compound  case  functional  remark  core-level S 2p3/2 binding energy (from the vacuum level of the adsorbate-free surface, calibrated to one measured line) [eV]
α-cristobalite SiO2(101) with 4.9 single silanols per nm²  S atom (in HHfI2S; bonded to H and Hf; accepting an H bond from O) of the adsorbed product of the step O-HfI3* + H2S → O-HfI2(SH)* + HI (earlier: HfI4 binds at O-H and loses I as HI), coverage 0.61 per nm²  r2SCAN ΔSCF on r2SCAN+rVV10 geometries  its lab check passed, but had no case like this; the product may have lower forms  167.90